Simulation summary

| Compound | Symmetry | Case | Functional | Remark | log10 P (permeability in atoms/m/s, T = 100 °C) | log10 P (permeability in atoms/m/s, T = 400 °C) | log10 P (permeability in atoms/m/s, T = 800 °C) |
|---|---|---|---|---|---|---|---|
| trigonal tungsten hemicarbide | No. 162 | interstitial nitrogen diffusion, ground state N_C with the C atom pushed out, fast direction lying in (001), p(N₂) = 1 bar, infinite dilution, compound formation suppressed | RPBE + harmonic transition-state theory on rescaled r2SCAN geometries and vibrations | not checked against measurements; the lowest interstitial has a host atom off its site, which may take a high barrier to reach; in the undisturbed crystal it would dissolve less, bind to vacancies more strongly and perhaps move faster; one saddle of the network is mostly a move of host atoms, with an assumed prefactor; reaching this path from the most stable site may cost more | -15.4 | -0.8 | 5.9 |